Calculated properties

crystal  symmetry  method  result
Ca2RhIrGe2  Ibam  r2SCAN meta-GGA  field gradient Vzz (Ge) -2.25 ×10²¹ V/m²; field gradient's asymmetry (Ge) 0.09; quadrupole coupling size (Ge) 10.7 MHz; highest NQR line (Ge) 1.78 MHz
copper nickel silicide Cu2NiSi  I-4m2, no. 119  r2SCAN meta-GGA  field gradient Vzz (Ni) 1.75 ×10²¹ V/m²; field gradient's asymmetry (Ni) 0.00; quadrupole coupling size (Ni) 6.84 MHz; highest NQR line (Ni) 3.42 MHz; field gradient Vzz (Si) -0.43 ×10²¹ V/m²; field gradient's asymmetry (Si) 0.00